At the r²SCAN ΔSCF level, the Zn_Ga-Ga_Zn complex in InGaZnO4 (space group P2/m, monoclinic) (Ga and Zn ordered in rows, charge 0, atom: Zn with 5 O at 1.97 to 2.44 Å, part of the defect) (remark: such values missed their lab check, which had only other elements) shows a ΔBE(Zn 2p) vs. defect-free bulk of -0.04 eV, an initial-state term of ΔEB(Zn 2p) (defective minus perfect crystal) of -0.03 eV and a screening contribution to the Zn 2p binding-energy shift with respect to the pristine crystal of -0.01 eV.